Simulation summary

| formula | space group | method | result |
|---|---|---|---|
| hexagonal Ti4CuAuN2 (titanium copper gold nitride) | P-6m2 | r2SCAN | E_form -1.1 eV atom⁻¹ |
| tetragonal Cr-Ni-Au compound CrNi6Au | P4/mmm | r2SCAN | average net Bader charge per Cr atom 0.86 e; average net Bader charge per Ni atom -0.05 e; average net Bader charge per Au atom -0.57 e |
| monoclinic KFeBP2O8(OH) | P2_1/c | r2SCAN+U | 46 component of the elastic stiffness tensor in Voigt notation 21.5 GPa |
| Tl2PtF5 | Immm | HSE06 | largest unsigned sphere-projected magnetic moment among platinum sites 0.46 Bohr magnetons |